With RPBE ΔSCF on r²SCAN+rVV10 geometries, we obtain for a surface Mo atom (bonded to 10 Mo, and to 2 C of the adsorbate; level with the adsorbate-free surface's top heavy atom; one of 3 alike) beside intact adsorbed Ru(acac)3 on adsorbate-free Mo (110) facet (at a coverage of 0.65/nm²) (remark: its lab check passed, but had no case like this; partly dissociated, with a bond stretched by over 18%; at best metastable, as a reacted form is lower) a Mo 3d5/2 BE (vs. E_F, one-point calibration to experiment) of 227.66 eV and a XPS chemical shift of Mo 3d5/2 from the substrate component of -0.24 eV.